Simulation summary

compound  space group  method  total (electronic + ionic) dielectric constant  measured
α-TeO2  P41212  HSE06 hybrid DFT  19.3  static permittivity 23.4 (single crystal, 298 K)
bismuth zinc oxyborate  Pba2  HSEsol  19.2  static permittivity 36.8 (orthorhombic, single crystal, 298 K, component eps11, constant stress)